Simulation summary

compound & symmetry & method & remark & result \\
\hline
RbC9 & P6/mmm & r²SCAN & - & exothermicity of the reaction with Mg(s) 0.00 eV per Mg atom; first-step mass gain due to Mg uptake 0.0 % \\
Lu$_2$Zr$_2$Cu$_2$O & I4/mmm & r²SCAN & the crystal is unstable & exothermicity of the reaction with Mg(s) 0.94 eV per Mg atom \\
Zr$_4$Zn$_2$O & C2/m & r²SCAN & the crystal is unstable & exothermicity of the reaction with Mg(s) 0.58 eV per Mg atom \\
Sc$_2$NbWC$_3$H & R3m & r²SCAN & - & exothermicity of the reaction with Mg(s) 0.00 eV per Mg atom; first-step mass gain due to Mg uptake 0.0 % \\
BaC6 & P63/mmc & r²SCAN & - & exothermicity of the reaction with Mg(s) 0.00 eV per Mg atom; first-step mass gain due to Mg uptake 0.0 % \\
TiNbNH & P3m1 & r²SCAN & the crystal is unstable & exothermicity of the reaction with Mg(s) 1.24 eV per Mg atom \\
Hf4Ni2O & Fd-3m & r²SCAN & the crystal is unstable & exothermicity of the reaction with Mg(s) 0.39 eV per Mg atom \\
D022 TaAl$_3$ & - & r²SCAN & - & exothermicity of the reaction with Mg(s) 0.00 eV per Mg atom; first-step mass gain due to Mg uptake 0.0 % \\
YSc$_2$B$_6$ & P6/mmm & r²SCAN & the crystal is unstable & exothermicity of the reaction with Mg(s) 0.38 eV per Mg atom \\
Ti$_3$TaN & Pm-3m & r²SCAN & - & exothermicity of the reaction with Mg(s) 0.00 eV per Mg atom; first-step mass gain due to Mg uptake 0.0 % \\
Hf6PtSb2 & P-62m & r²SCAN & - & exothermicity of the reaction with Mg(s) 0.00 eV per Mg atom; first-step mass gain due to Mg uptake 0.0 % \\
MgB$_2$C$_2$ & Cmce & r²SCAN & - & exothermicity of the reaction with Mg(s) 0.00 eV per Mg atom; first-step mass gain due to Mg uptake 0.0 % \\
orthorhombic MgSiN$_2$ & - & r²SCAN & - & exothermicity of the reaction with Mg(s) 0.00 eV per Mg atom; first-step mass gain due to Mg uptake 0.0 % \\
HoB$_3$ & Pmc2$_1$ & r²SCAN & the crystal is unstable & exothermicity of the reaction with Mg(s) 0.02 eV per Mg atom \\
Nb$_6$CN$_2$ & P312 & r2SCAN+rVV10 & - & exothermicity of the reaction with Mg(s) 0.00 eV per Mg atom; first-step mass gain due to Mg uptake 0.0 % \\
MgZr$_3$N & Cmcm & r²SCAN & - & exothermicity of the reaction with Mg(s) 0.00 eV per Mg atom; first-step mass gain due to Mg uptake 0.0 % \\
LiPaN$_2$ & I4$_1$/amd & r²SCAN & - & exothermicity of the reaction with Mg(s) 0.00 eV per Mg atom; first-step mass gain due to Mg uptake 0.0 % \\
Hf$_6$IrSb$_2$ & P-62m & r²SCAN & - & exothermicity of the reaction with Mg(s) 0.00 eV per Mg atom; first-step mass gain due to Mg uptake 0.0 % \\
Sc2Mg2N & R-3m & vdW-DF-cx & the crystal is unstable & exothermicity of the reaction with Mg(s) 0.05 eV per Mg atom \\